Computed values

At the r2SCAN level, cubic BaZrO3 (Pm-3m) (+4.5% shear strain between [110] and [001]) shows a minimum optical phonon frequency ω_min at the Γ point (imaginary modes negative) of 85.38 1/cm, a relative permittivity ε_r (electronic contribution, averaged over directions) of 4.492 and a n_∞ (orientational average) of 2.119. Experiment gives unstrained BaZrO3 (Pm-3m) an electronic permittivity of 4.
According to MACE-MPA-0 (machine-learned potential), Mg2Ca2SiGe (Pmc21) (same cell size and shape as Sr2Mg2SiGe) has a minimum optical phonon frequency ω_min at the Γ point (imaginary modes negative) of 88.64 1/cm.
At the PET-OMat-S (machine-learned potential) level, AlFeGe (P4/nmm) (shear strain of +6.75% between the [110] and [001] directions) shows a minimum optical phonon frequency ω_min at the Γ point (imaginary modes negative) of 150.2 1/cm.
At the r2SCAN level, Fe3Pt (R-3m) shows a minimum optical phonon frequency ω_min at the Γ point (imaginary modes negative) of 59.86 1/cm.
At the PBEsol level, PdCoMn4V6 (I4/mmm) shows a minimum optical phonon frequency ω_min at the Γ point (imaginary modes negative) of 80.76 1/cm.
At the SevenNet-0+D3(BJ) (machine-learned potential) level, WO2 (tungsten(IV) oxide) (R3m) shows a minimum optical phonon frequency ω_min at the Γ point (imaginary modes negative) of 271.4 1/cm.
At the PET-MAD-S 1.6 (machine-learned potential) level, AuCoO2 (P63/mmc) shows a minimum optical phonon frequency ω_min at the Γ point (imaginary modes negative) of 61.67 1/cm.
According to HSE06, TiNi4Ge3 (Im-3m) has a minimum optical phonon frequency ω_min at the Γ point (imaginary modes negative) of 41.73 1/cm.
At the PBEsol level, LaTaN2Te (P4mm) shows a minimum optical phonon frequency ω_min at the Γ point (imaginary modes negative) of 82.54 1/cm.
At the PBEsol level, GaZn2Y3 (P-3m1) shows a minimum optical phonon frequency ω_min at the Γ point (imaginary modes negative) of 86.45 1/cm, a phonon-limited basal-plane resistivity at 300 K of 48.45 micro-ohm cm, a phonon-limited resistivity along the c axis at 300 K of 52.76 micro-ohm cm, a λ of 0.431 and a mean free path of electrons at 300 K of 3.546 nm.
According to LDA, TaTl3Te4 (I-43m) has a minimum optical phonon frequency ω_min at the Γ point (imaginary modes negative) of 22.37 1/cm.
At the HSE06+D3 level, SiBr3 (disilicon hexabromide) (R-3) (at p = 2 GPa) shows a minimum optical phonon frequency ω_min at the Γ point (imaginary modes negative) of 33.65 1/cm.
At the PET-OMat-S (machine-learned potential) level, InLaAg2Si (I4mm) shows a minimum optical phonon frequency ω_min at the Γ point (imaginary modes negative) of 63.00 1/cm.
According to HSE06, SnRuNb6 (Pm-3) has a minimum optical phonon frequency ω_min at the Γ point (imaginary modes negative) of 120.5 1/cm.
According to HISS, La3As2Te (Immm) has a minimum optical phonon frequency ω_min at the Γ point (imaginary modes negative) of 72.04 1/cm.
According to r2SCAN, Ca2Si3O8 (C2/m) has a minimum optical phonon frequency ω_min at the Γ point (imaginary modes negative) of 117.6 1/cm, a relative permittivity ε_r (electronic contribution, averaged over directions) of 3.085 and a n_∞ (orientational average) of 1.756.
According to r2SCAN, BaN2 (barium diazenide) (C2/c) (same cell size and shape as RaN2) has a minimum optical phonon frequency ω_min at the Γ point (imaginary modes negative) of 70.84 1/cm.
At the SevenNet-0+D3(BJ) (machine-learned potential) level, In3GaSe3S (Cm) (+1.5% uniaxial strain along [001], other dimensions held) shows a minimum optical phonon frequency ω_min at the Γ point (imaginary modes negative) of 30.02 1/cm.
At the GFN1-xTB (tight binding) level, zinc-blende indium monophosphide (shear strain of +3.6% between the [001] and [110] directions) shows a minimum optical phonon frequency ω_min at the Γ point (imaginary modes negative) of 329.0 1/cm.
At the r2SCAN level, Cu2ScCaGe2 (P-3m1) shows a minimum optical phonon frequency ω_min at the Γ point (imaginary modes negative) of 41.34 1/cm.
At the PBEsol level, W3Mo (Immm) (+1% (010) biaxial strain) shows a minimum optical phonon frequency ω_min at the Γ point (imaginary modes negative) of 122.5 1/cm.
According to PBEsol, MgTiCuZn (F-43m) has a minimum optical phonon frequency ω_min at the Γ point (imaginary modes negative) of 128.5 1/cm.
At the PBEsol level, Mg2SiGeAs4 (I-4) shows a minimum optical phonon frequency ω_min at the Γ point (imaginary modes negative) of 66.97 1/cm.
At the PBEsol level, Sc2TiGaC (P4/mmm) shows a minimum optical phonon frequency ω_min at the Γ point (imaginary modes negative) of 127.2 1/cm.
At the HSE06 level, MgBa2Te2F2 (P-4m2) shows a minimum optical phonon frequency ω_min at the Γ point (imaginary modes negative) of 60.50 1/cm.
At the PBEsol level, AgBa2O2I (R-3m) shows a minimum optical phonon frequency ω_min at the Γ point (imaginary modes negative) of 41.38 1/cm, a relative permittivity ε_r (electronic contribution, averaged over directions) of 4.224, a lattice thermal conductivity (κ_xx + κ_yy + κ_zz)/3 at 300 K of 3.230 W/(m K), a basal-plane (⊥ c) lattice thermal conductivity at T = 300 K of 3.289 W/(m K), a phonon thermal conductivity along the c-axis at 300 K of 3.114 W/(m K) and a directionally averaged lattice thermal conductivity at 300 K without isotope scattering of 3.240 W/(m K).
At the PBEsol level, BiCaBaF (P4/nmm) shows a minimum optical phonon frequency ω_min at the Γ point (imaginary modes negative) of 42.57 1/cm.
According to PBEsol, K2SrSnS4 (I-42m) (-1.5% biaxial strain in the (001) plane) has a minimum optical phonon frequency ω_min at the Γ point (imaginary modes negative) of 71.06 1/cm, a relative permittivity ε_r (electronic contribution, averaged over directions) of 4.907, a n_∞ (orientational average) of 2.215 and an extraordinary minus ordinary refractive index of 0.078.
At the PBEsol level, Zn2Cd3Te5 (R3m) (+3% axial strain in the [11-20] direction) shows a minimum optical phonon frequency ω_min at the Γ point (imaginary modes negative) of 21.95 1/cm.
According to HSE06, NbZrN2 (P4/mmm) (shear strain of +2.25% between the [110] and [001] directions) has a minimum optical phonon frequency ω_min at the Γ point (imaginary modes negative) of 137.4 1/cm.
At the PET-OMat-S (machine-learned potential) level, CsOsF6 (R-3) (-1.5% uniaxial strain along [1-100]) shows a minimum optical phonon frequency ω_min at the Γ point (imaginary modes negative) of 46.18 1/cm.
According to r2SCAN, InSc2Ag (P4/mmm) has a minimum optical phonon frequency ω_min at the Γ point (imaginary modes negative) of 21.86 1/cm.